ZnW₄Ta₅ (101) surface (space group P4/mmm), 12.7 Å film
functional: r2SCAN+SOC
workfunction: 3.95 eV

AuRa₂O₃ (001) surface (space group Immm), 6.7 Å film
functional: r2SCAN+SOC
workfunction: 1.32 eV

Rh₅Ti₄Mg (110) surface (space group P4/mmm), 4.4 Å film
functional: optB88-vdW
workfunction: 4.03 eV

Al₃Ni₂Mn (110) surface (space group P4/mmm), 5.9 Å film
functional: HSE12
remark: doubtful
workfunction: 4.79 eV

VCsSe₂ (001) surface (space group C2/c), 10.6 Å film
functional: vdW-DF-cx
workfunction: 3.45 eV

InRhHf₄ (110) surface (space group P4/mmm), 9.1 Å film
functional: MVS
workfunction: 4.18 eV

Au₆SrSi (101̄0) surface (space group R3̄m), 5.8 Å film
functional: r2SCAN
workfunction: 4.34 eV

Ga₅Co₄Rh (110) surface (space group P4/mmm), 8.2 Å film
functional: r2SCAN
remark: doubtful
workfunction: 4.76 eV

RuTa₂N₃ (101̄0) surface (space group P6̄2m), 4.4 Å film
functional: HSE06
workfunction: 4.63 eV

PdRuP (110) surface (space group F4̄3m), 9.8 Å film
functional: optB88-vdW
workfunction: 4.87 eV

SrAg3Ga2 (space group C2/m), (110) surface, 8.2 Å film
functional: mTASK
workfunction: 2.66 eV

Ni₃RhSe₈ (space group P3̄m1), two-dimensional crystal, 1 layer
functional: r2SCAN-L
workfunction: 5.37 eV

TaTi₂Sb (110) surface (space group P4/mmm), 9.7 Å film
functional: r2SCAN
workfunction: 4.32 eV

NiFe₃ (0001) surface (space group R3̄m), 5.7 Å film
functional: HISS
remark: doubtful
workfunction: 3.94 eV

Ni₂Sc₂Si (100) surface (space group Immm), 7.8 Å film
functional: LDA
workfunction: 4.19 eV

Ga₂Pd₂ScY (112̄0) surface (space group P3̄m1), 8.8 Å film
functional: vdW-DF3-opt1
workfunction: 4.23 eV

InNi₂Y (101̄0) surface (space group P6₃/mmc), 3.8 Å film
functional: HSE06
workfunction: 3.13 eV

BiSnIn (110) surface (space group F4̄3m), 12.9 Å film
functional: SG4
workfunction: 4.04 eV

CuZrP2 (space group P4/nmm), (100) surface, 3.6 Å film
functional: HSE06
workfunction: 4.40 eV

Ni₂BaSi (101̄0) surface (space group R3̄m), 11.6 Å film
functional: HISS
workfunction: 2.97 eV

PtTaS₂Se₂, Cl replacing Se (ClSe) (next to 2 Pt and 1 Ta) in a sheet, 25% Cl
functional: r2SCAN
remark: doubtful
workfunction: 5.45 eV

MoW₄Nb (010) surface (space group Cmm2), 13.4 Å film
functional: PBEsol
workfunction: 4.77 eV

Zn₄YSr₃ (110) surface (space group P4/mmm), 5.3 Å film
functional: HISS
workfunction: 2.80 eV

Mo₃W₂, (110) thin film, about 9 Å thick
functional: PBEsol
workfunction: 4.81 eV

Fe₂GdB₂ (101) surface (space group I4/mmm), 6.7 Å film
functional: HSE06
workfunction: 4.60 eV

Co₃Ru₂, (001) thin film, about 13 Å thick ({110} on the underlying cubic axes), with Ir for the outermost Ru
functional: PBEsol+SOC
workfunction: 5.02 eV

MoW₅Ta₄ (110) surface (space group P4/mmm), 4.5 Å film
functional: r2SCAN
workfunction: 4.68 eV

CuIn5 (space group I4/mcm), (100) surface, 7.0 Å film
functional: r2SCAN+SOC
workfunction: 4.09 eV

PdLaP (112̄0) surface (space group P6₃/mmc), 8.5 Å film
functional: PBEsol
remark: doubtful
workfunction: 3.33 eV

BiSnInMg (110) surface (space group P4mm), 12.2 Å film
functional: PBEsol
workfunction: 3.97 eV

SrSb2 (space group P21/m), (010) surface, 6.5 Å film
functional: HSE06
workfunction: 3.44 eV

Rb2NaAs (space group P63/mmc), (10-10) surface, 9.3 Å film
functional: LDA
workfunction: 2.45 eV